At the r2SCAN+rVV10 level, ordered Sn0.25Si0.75O2 in C2/m shows a computed VBM–CBM gap of 3.79 eV.
According to rev-vdW-DF2, ordered W0.5Mo0.5Te2 in C2/m (-0.8% uniaxial deformation along [001]) has a cell length a of 28.84 Å, a b-axis lattice constant of 3.542 Å, a c-axis lattice parameter of 6.076 Å, a calculated density of 8.648 g/cm³, a nearest-neighbor distance averaged over all atoms of 2.728 Å and a minimum distance from Mo to its nearest neighbors of 2.728 Å.
At the vdW-DF level, FePtNi2 in R-3m shows a magnetic moment per atom of 1.10 Bohr magnetons per atom.
At the PBE level, Cd2SnO4 in Fd-3m shows an incompressibility of 125 GPa.